First-principles data

amorphous InGaZnO4 quenched at 270 K/ps, O atom (bonded to 2 In and 1 Ga; to 3 In and 1 Ga without the defect; 3.84 Å from the defect) at an O vacancy (charge +2; the missing O was bonded to 1 In and 3 Zn; nearest metals Zn at 1.9 Å, Zn at 2.1 Å, In at 2.6 Å, Zn at 2.9 Å and Ga at 3.3 Å) by r2SCAN (remark: such values missed their lab check; a learned potential made the glass; includes a lasting rearrangement of the glass) => electric quadrupole coupling constant C_Q of the O-17 nucleus 5.14 MHz, EFG tensor asymmetry 0.32
amorphous phase of In-Ga-Zn-O with 2:1:1 cation stoichiometry, O atom (bonded to 3 In and 1 Zn; 3.09 Å from the defect) at interstitial H (charge +1; as a hydroxyl; nearest metals Ga at 2.3 Å, Zn at 2.5 Å, In at 2.7 Å, Ga at 2.7 Å and Zn at 2.8 Å) by r2SCAN (remark: such values missed their lab check; a learned potential made the glass) => electric quadrupole coupling constant C_Q of the O-17 nucleus 2.95 MHz, EFG tensor asymmetry 0.55